RuPdP(110) surface (F-43m), t_film = 9.8 Å by DFT-PBEsol => calculated band gap 0.00 eV